DFT results

With DFT (r2SCAN), we obtain for Nb substituting for Si at the C core of a 90° Shockley partial in silicon carbide (F-43m, No. 216) (Burgers vector 1/6⟨112⟩, line along ⟨110⟩, glide plane (111), core structure: glide set, with the double-period reconstruction, one defect per 12.3 Å of line) (remark: not checked against measurements) an ε(+1/0) − E_VBM,bulk at the core of 0.81 eV and an ε(0/-1) − E_VBM,bulk at the core of 1.20 eV.
With HSE06 on r2SCAN geometries, we obtain for Ge on Ga's site at the As core of the 90° Shockley partial in GaAs (F-43m) (Burgers vector 1/6⟨112⟩, line along ⟨110⟩, glide plane (111), core structure: glide set, with the double-period reconstruction, one defect per 16.0 Å of line) (remark: not checked against measurements; includes the potential of a charged line, which depends on the cell) an ε(+1/-1) − E_VBM,bulk at the core of 0.65 eV, an ε(-1/-2) − E_VBM,bulk at the core of 0.69 eV and an ε(-2/-3) − E_VBM,bulk at the core of 0.98 eV.